In3As2Sb (space group P3m1) / DFT-PBEsol (remark: without LO-TO splitting) / top optical phonon 207 cm⁻¹
SiC (space group Imm2) / DFT (r2SCAN) / longest distance from C to its first shell of neighbours 1.627 Å
In2Sb2SeSTe4 (space group P2/m) / HSE06+D3(BJ) / calculated band gap 0.00 eV
Mg6RhAg (space group I4/mmm) / hybrid DFT (HSE06) / lowest optical phonon at the zone centre (negative if imaginary) 79.62 cm⁻¹
LiSr2CuO4 (space group P4/mmm) / DFT (r2SCAN) / mean electron mass 1.31 electron masses
LiTaOsSn (space group F-43m) / MS0 / calculated smallest direct gap 1.678 eV
SrMgBeN2 (space group I4mm) / MACE-MPA-0 (machine-learned potential) / lowest optical phonon at the zone centre (negative if imaginary) -206.0 cm⁻¹
CsRbTe (space group F-43m) / WC / calculated band gap 2.04 eV
hafnon (HfSiO4), +1% (110) biaxial strain / hybrid DFT (HSE06) / calculated band gap 7.15 eV [experimental value: unstrained HfSiO4 (amorphous): band gap 6.0 eV]
In5As3SO2 (space group Pmm2) / SevenNet-l3i5 (machine-learned potential) / energy of formation -0.51 eV per atom
MgPb4Te3SSe (space group Cm) / hybrid DFT (HSE06) / density 7.391 g/cm³ / mean distance to the nearest neighbour 2.960 Å / lattice constant a 14.71 Å / lattice constant b 4.375 Å / lattice constant c 10.90 Å / β of the conventional cell 120.4 °
ordered Mo0.75W0.25O3 (space group P1), -3% (001) biaxial strain / DFT-PBEsol / static permittivity 35.7